Simulation summary

tetragonal CaRhSn$_{5}$ (P4/mmm, tetragonal) by r2SCAN meta-GGA → wavelength (dip in reflectance) 390 nm, reflectance (dip in reflectance) 57 %
orthorhombic La$_{3}$Al$_{3}$Ge$_{2}$ (Cmcm, orthorhombic) by r2SCAN meta-GGA → elastic constant (C11) 124 GPa, elastic constant (C12) 48.9 GPa, elastic constant (C13) 42.9 GPa, elastic constant (C22) 125 GPa, elastic constant (C23) 22.6 GPa, elastic constant (C33) 131 GPa
MgGeF6 (R-3) by r2SCAN meta-GGA → electrons per atom (filled shells, Ge 4s) 0.5, band centre from the valence band top (filled shells, Ge 4s) -6.56 eV, electrons per atom (filled shells, Ge 4p) 0.7, band centre from the valence band top (filled shells, Ge 4p) -3.71 eV, electrons per atom (filled shells, F 2p) 5.7, band centre from the valence band top (filled shells, F 2p) -1.49 eV
rhombohedral Ni$_{2}$InSnO$_{6}$ (R3, rhombohedral) by r2SCAN+U → formation energy -1.52 eV/atom
monoclinic Cs$_{4}$Be$_{3}$O$_{5}$ (C2/c, monoclinic) by r2SCAN meta-GGA → distance to the next valence band 0.00 eV
orthorhombic platinum dialuminide (Pnma, orthorhombic) by r2SCAN meta-GGA → nearest neighbours (Pt–Al) 2.52 Å
tetragonal Zr$_{3}$TiCu$_{2}$ (P4mm, tetragonal) by r2SCAN meta-GGA → permittivity at 633 nm (ε1) -1.2, permittivity at 633 nm (ε2) 24
Sn(AsO4)(OH) (P-1) by r2SCAN meta-GGA → distance to the next valence band 0.23 eV